* BZO (Pm-3m), decohesion between adjacent (100) planes, perovskite (cubic), layer spacing 2.10 Å at the cut, mixed Zr–O and Ba–O terminations on the two sides: r²SCAN (remark: not checked against measurements) critical cleavage stress σc for rigid separation 18.3 GPa, crack opening at the maximum of the traction–separation curve 0.45 angstrom
* PbTe (Fm-3m), cleavage on the (111) plane, cut between atomic planes 1.89 Å apart, with Te outermost on one side and Pb on the other: r²SCAN (remark: not checked against measurements) critical cleavage stress σc for rigid separation 9.99 GPa, crack opening at the maximum of the traction–separation curve 0.97 angstrom